Task: estimate the DD-PBE0 on HSE06 geometries result for Au on In's site in zinc-blende InP (F-43m) (charge +1, spin 3/2, about Td symmetry, nucleus: P with 1 Au at 2.45 Å and 3 In at 2.58 Å, 2.45 Å from the atom with the most spin, mean of 4 alike) (remark: the ground state is unsure; the isotropic part lacks core polarization).
Answer: isotropic ³¹P hyperfine coupling a 46.5 MHz and axial ³¹P hyperfine coupling b (A∥ = a + 2b) 24.4 MHz

Q: What does PBEsol on HSE06 geometries give for Ge replacing P in gallium phosphide (charge 0, spin 1/2, about C1 symmetry, nucleus: P with 4 Ga at 2.36 to 2.38 Å, 3.89 Å from the atom with the most spin) (remark: sensitive to the k-mesh; the isotropic part lacks core polarization; in a test radical the isotropic part was over 25% off the all-electron value)?
A: The isotropic ³¹P hyperfine coupling a is 20.8 MHz and the axial ³¹P hyperfine coupling b (A∥ = a + 2b) is 18.0 MHz.

Q: What does HSE06 give for P on C's site next to vanadium (V, which isn't a vacancy) on Si's site in 4H-SiC (P63mc) (4H polytype, charge +1, spin 1/2, on the quasi-cubic site of C and the quasi-cubic site of Si, about Cs symmetry, nucleus: P with 3 Si at 2.17 Å and 1 V at 2.31 Å, part of the defect, 2.31 Å from the atom with the most spin) (remark: the isotropic part lacks core polarization)?
A: The isotropic ³¹P hyperfine coupling a is -81.9 MHz and the axial ³¹P hyperfine coupling b (A∥ = a + 2b) is -3.20 MHz.

Task: estimate the DD-PBE0 on HSE06 geometries result for a pair made of La replacing Hf and P replacing Si in hafnium silicate (I4₁/amd) (charge -1, spin 1/2, about C1 symmetry, nucleus: P with 4 O at 1.58 to 1.68 Å, part of the defect and with the most spin) (remark: this charge is never the stable one; the isotropic part lacks core polarization).
Answer: isotropic ³¹P hyperfine coupling a 2800 MHz and axial ³¹P hyperfine coupling b (A∥ = a + 2b) 138 MHz

Task: estimate the DD-PBE0 on HSE06 geometries result for a pair made of P replacing Ge and Sb replacing Si in zinc-blende Si₀.₅Ge₀.₅ (an ordered alloy, charge +1, spin 1/2, about C3v symmetry, nucleus: P with 3 Si at 2.29 Å and 1 Sb at 2.76 Å, part of the defect and with the most spin) (remark: the isotropic part lacks core polarization).
Answer: isotropic ³¹P hyperfine coupling a 464 MHz and axial ³¹P hyperfine coupling b (A∥ = a + 2b) 72.4 MHz

Q: What does PBEsol on HSE06 geometries give for a pair made of C replacing N and P replacing Si in sinoite (disilicon dinitride oxide) (charge -1, spin 1/2, about C1 symmetry, nucleus: P with 1 C at 1.71 Å, 1 O at 1.74 Å and 2 N at 1.74 to 1.86 Å, part of the defect and with the most spin) (remark: this charge is never the stable one; the isotropic part lacks core polarization; in a test radical the isotropic part was over 25% off the all-electron value)?
A: The isotropic ³¹P hyperfine coupling a is 3023 MHz and the axial ³¹P hyperfine coupling b (A∥ = a + 2b) is 111 MHz.